Ta2TiSi2C5 (space group P3m1), at 5 GPa; HSE06; density of states within about 0.2 eV of the Fermi level 0.188 states/eV per atom
Au2CdGeSe3Te (space group Cm); r2SCAN; density of states within about 0.2 eV of the Fermi level 0.041 states/eV per atom
ZnSb2 (space group P-3m1); TM; density of states within about 0.2 eV of the Fermi level 0.417 states/eV per atom; mean Fermi velocity 8.867 10⁵ m/s
sudovikovite (PtSe2), +1% strain along [11-20], no Poisson relaxation; rev-vdW-DF2; density of states within about 0.2 eV of the Fermi level 0.283 states/eV per atom; mean Fermi velocity 4.206 10⁵ m/s; energy relative to the unstrained cell 1.069 meV/atom; uniaxial stress, positive in tension 1.719 GPa
Nb6PbTi (space group Amm2); WC; density of states within about 0.2 eV of the Fermi level 1.068 states/eV per atom
C2TaTi3Tl2 (space group P3m1); LDA; density of states within about 0.2 eV of the Fermi level 0.387 states/eV per atom
AlIn2PdRh2Zr3 (space group Amm2), +1% isotropic strain within the (001) plane; HSE06; density of states within about 0.2 eV of the Fermi level 0.400 states/eV per atom; energy relative to the unstrained cell 2.282 meV/atom; mean in-plane stress, positive in tension 1.997 GPa
Ge2Rh2U (space group P4/nmm); LDA (remark: not the ground state); density of states within about 0.2 eV of the Fermi level 2.080 states/eV per atom; spin polarisation near the Fermi level 63.28 %; largest spin moment on one atom 1.536 μB
AlNbPt (space group P-62m), cell parameters taken from NbPtIn; r2SCAN; density of states within about 0.2 eV of the Fermi level 0.752 states/eV per atom
rock-salt HfN (space group Fm-3m), +1.2% uniaxial strain along [111]; WC; density of states within about 0.2 eV of the Fermi level 0.305 states/eV per atom; mean Fermi velocity 10.73 10⁵ m/s; energy relative to the unstrained cell 1.619 meV/atom; uniaxial stress, positive in tension 3.813 GPa
Fe6InTa (space group P4/mmm); PBEsol; density of states within about 0.2 eV of the Fermi level 0.759 states/eV per atom; spin polarisation near the Fermi level -66.10 %; largest spin moment on one atom 2.144 μB; magnetocrystalline anisotropy (positive for an easy axis) 0.065 meV/atom; magnetocrystalline anisotropy per volume (positive for an easy axis) 0.824 MJ/m³; orbital moment of the most magnetic element 0.082 μB
Co5Ru4 (space group I4/mmm), cell parameters taken from Co5Pt4; PBEsol; density of states within about 0.2 eV of the Fermi level 1.658 states/eV per atom; spin polarisation near the Fermi level -10.20 %; largest spin moment on one atom 1.187 μB
Ca4Mn3Zn (space group Pmm2), under 1.5 GPa pressure; LDA; density of states within about 0.2 eV of the Fermi level 1.136 states/eV per atom; spin polarisation near the Fermi level -47.48 %; largest spin moment on one atom 3.687 μB
Fe4MgTi3 (space group R-3m); WC; density of states within about 0.2 eV of the Fermi level 0.936 states/eV per atom; spin polarisation near the Fermi level -69.43 %; largest spin moment on one atom 0.817 μB
B19 PdTi, under uniaxial strain of -3.6% in the [100] direction; r2SCAN; density of states within about 0.2 eV of the Fermi level 1.035 states/eV per atom; mean Fermi velocity 3.110 10⁵ m/s; energy relative to the unstrained cell 10.61 meV/atom; uniaxial stress, positive in tension -6.545 GPa
MnP-type SV, -2.4% isotropic strain within the (010) plane; WC; density of states within about 0.2 eV of the Fermi level 0.897 states/eV per atom
FeNiPt2 (space group P2/m); LDA; density of states within about 0.2 eV of the Fermi level 0.955 states/eV per atom; mean Fermi velocity 3.387 10⁵ m/s; spin polarisation near the Fermi level -59.20 %; largest spin moment on one atom 2.886 μB
YNb2Al4 (space group I4/mmm); HSE06; density of states within about 0.2 eV of the Fermi level 0.338 states/eV per atom; shear modulus (Hill average) 87.48 GPa; Young's modulus (Hill average) 211.9 GPa; elastic constant C11 217.0 GPa; elastic constant C12 91.10 GPa; elastic constant C13 59.42 GPa
Al2InZr (space group P4/mmm); LDA; density of states within about 0.2 eV of the Fermi level 0.498 states/eV per atom
Ni3Zn2Sn (space group P-3m1), +1.2% shear strain between [11-20] and [0001]; r2SCAN; density of states within about 0.2 eV of the Fermi level 0.483 states/eV per atom; energy relative to the unstrained cell 0.243 meV/atom; shear stress 0.465 GPa
Ni3Au (space group I4/mmm); HSE12s (remark: doubtful: the run may have ended in a false, metastable or unconverged electronic or spin state); density of states within about 0.2 eV of the Fermi level 0.396 states/eV per atom; spin polarisation near the Fermi level -51.84 %; largest spin moment on one atom 1.142 μB
Ge4NiPd5 (space group Pm), under uniaxial strain of +1.5% in the [100] direction; HSE12s; density of states within about 0.2 eV of the Fermi level 0.154 states/eV per atom; energy relative to the unstrained cell 1.203 meV/atom; uniaxial stress, positive in tension 1.626 GPa
Sc6TaZr (space group Pmm2); r2SCAN; density of states within about 0.2 eV of the Fermi level 1.348 states/eV per atom
PtSiTa (space group F-43m); vdW-DF-cx; density of states within about 0.2 eV of the Fermi level 1.219 states/eV per atom; mean Fermi velocity 2.624 10⁵ m/s; energy relative to the Pnma structure 444.2 meV/atom